Formula  System  Method  Remark  Result
clean copper (111) surface  reaction [C4H7O2]* + HfCl4 → Cl* + [C4H7O2]HfCl3* at a full inhibitor layer of butanoic acid (bound by nPrCOOH → C4H7O2* + ½ H2; 6.1 per nm²), simulation cell cross-section 1.48 nm²  r2SCAN+rVV10  -  reacting Hf-O distance at the transition state 2.07 Å; reacting Hf-Cl distance at the transition state 3.00 Å; reacting Cl-Cu distance at the transition state 2.33 Å
amorphous Si3N4 with 4.3 NH2 and 4.3 NH per nm²  reaction N-[C6H12BO2]* + Hf(NMe2)4 → N-Hf(NMe2)3* + [C6H12BO2]NMe2 (Hf(NMe2)4 = tetrakis(dimethylamido)hafnium) at a full inhibitor layer of pinacolborane (bound by HBpin + H* → BC6H12O2* + H2; 1.7 per nm²), less one molecule per cell,, 1.16 nm² cell, gas at 10 Pa  transition-state theory on ωB97M-V//r2SCAN+rVV10  not checked against measurements; crowded by its periodic images; its edge-sharing tetrahedra may be unusually reactive; one patch of a glass that a learned potential made; the slab has a lower form; with estimated vibrations  log10 of the rate constant of the reaction from the adsorbed state in s⁻¹ (250 °C) -10.2
bare TiN(100)  Mo(CO)6 adsorbed, 1.16 nm² cell  r2SCAN+rVV10  not checked against measurements  molecular adsorption energy (negative if bound) -1.66 eV
a-HfO2 (6.7 OH/nm²)  reaction C5H9O2* + H2O → tBuCOOH + OH* at a full inhibitor layer of pivalic acid (bound by tBuCOOH + OH* → C5H9O2* + H2O; 3.3 per nm²), 10 Pa gas pressure, 1.19 nm² cell  transition-state theory on HSE06-D3(BJ)//r2SCAN+rVV10  r2SCAN+rVV10 missed its lab check on layers' densities and losses; a higher saddle may lie on the way; one patch of a glass that a learned potential made  log10 of the reverse rate constant in s⁻¹ (250 °C) 10.9; log10 of the reaction probability per collision (250 °C) -6.4
clean ruthenium (0001) surface  reaction C12H28NSi* → CH2* + C11H26NSi* at a full inhibitor layer of (dimethylamino)dimethyl(octyl)silane (bound by SiMe2(nOct)(NMe2) → SiC12H28N* + ½ H2; 1.9 per nm²), simulation cell cross-section 1.57 nm²  optB88-vdW//r2SCAN+rVV10  r2SCAN+rVV10 missed its lab check on layers' densities and losses; some of the layer's molecules broke further as it was packed; the reference surface relaxed to a lower form  activation barrier 0.36 eV
clean tungsten (110) surface  reaction C8H20NSi* + H2O → SiMe2(nBu)(NMe2) + OH* at a full inhibitor layer of butyl(dimethylamino)dimethylsilane (bound by SiMe2(nBu)(NMe2) → SiC8H20N* + ½ H2; 2.0 per nm²), 10 Pa gas pressure, 1.48 nm² cell  transition-state theory on r2SCAN+rVV10  this method missed its lab check on layers' densities and losses; a higher saddle may lie on the way; the loss may only thin the layer  log10 of the net rate per site in s⁻¹, ignoring competing reactions (150 °C) -4.0; log10 of the net rate per site in s⁻¹, ignoring competing reactions (250 °C) -3.1; log10 of the net rate per site in s⁻¹, ignoring competing reactions (350 °C) -2.5; log10 of the net rate per site in s⁻¹, ignoring competing reactions (450 °C) -2.0
OCH3-terminated α-cristobalite SiO2(101) (4.9 OCH3/nm²)  reaction Ru(tmm)(CO)3 → Ru(tmm)(CO)2* + CO (Ru(tmm)(CO)3 = tricarbonyl(trimethylenemethane)ruthenium), simulation cell cross-section 1.63 nm²  ωB97M-V//r2SCAN+rVV10  not checked against measurements  reaction energy (from the separated reactants to the adsorbed products) 0.64 eV; reaction energy (from the separated reactants to the separated products) 0.81 eV; desorption energy of the gaseous product 0.17 eV
Mo(110)-(2×1)-O (0.5 ML, threefold hollow sites)  reaction MoCl5 → MoCl4* + Cl* at a full inhibitor layer of (dimethylamino)trimethylsilane (bound by SiMe3(NMe2) → SiC3H9* + C2H6N*; 1.1 per nm²), 10 Pa gas pressure, 1.82 nm² cell  transition-state theory on rev-vdW-DF2//r2SCAN+rVV10  not checked against measurements; an upper limit; other bonds change too; the inhibitors move aside, over an unknown barrier; with estimated vibrations  log10 of the net rate per site in s⁻¹, ignoring competing reactions (250 °C) 4.1; log10 of the net rate per site in s⁻¹, ignoring competing reactions (400 °C) 4.1; log10 of the net rate per site in s⁻¹, ignoring competing reactions (550 °C) 3.6
Co native oxide surface model: wurtzite CoO(0001), 5.7 OH/nm², all bridging  reaction O-H* + Ru(tmm)(CO)3 → O-Ru(CO)3(tmm·H)* (Ru(tmm)(CO)3 = tricarbonyl(trimethylenemethane)ruthenium) at a full inhibitor layer of butanethiol (bound by BuSH + OH* → C4H9S* + H2O; 5.7 per nm²), less one molecule per cell,, 10 Pa gas pressure, 1.40 nm² cell  transition-state theory on r2SCAN+rVV10  not checked against measurements; a higher saddle may lie on the way; from a constrained structure, not a true saddle; other bonds change too; with estimated vibrations  log10 of the reverse rate constant in s⁻¹ (250 °C) -2.3
amorphous Al2O3 with 7.2 OH per nm²  reaction SiH3Cl → SiH3* + Cl* (with one of the surface's OH pulled off it and onto the Si in the product's settled form, so that the unit has no bond to the surface), 1.11 nm² cell  r2SCAN+rVV10  this method missed its lab check on barriers; a lower path may exist; one patch of a glass that a learned potential made; the slab has a lower form  transition-state energy (relative to the separated reactants) 0.17 eV
bare cubic TaN(100), distorted  MoOF4 adsorbed, 1.54 nm² cell, gas at 10 Pa  transition-state theory on optB88-vdW//r2SCAN+rVV10  not checked against measurements; a structure isn't fully relaxed; its electronic state is in doubt; the ideal slab's distortion is peculiar to this cell  log10 of the equilibrium fractional coverage by the intact molecule, ignoring reactions (250 °C) 0.0
clean cobalt (0001) surface  reaction Si(nPr)(OMe)3 → C6H15O3Si* + H* (by C-H scission; Si(nPr)(OMe)3 = trimethoxy(propyl)silane), 10 Pa gas pressure, 1.47 nm² cell  transition-state theory on rev-vdW-DF2//r2SCAN+rVV10  this method missed its lab check on sticking probabilities; assumes that the H is carried off  log10 of the net rate per site in s⁻¹, ignoring competing reactions (150 °C) 2.3; log10 of the net rate per site in s⁻¹, ignoring competing reactions (250 °C) 1.2; log10 of the net rate per site in s⁻¹, ignoring competing reactions (350 °C) 0.5; log10 of the net rate per site in s⁻¹, ignoring competing reactions (450 °C) 0.1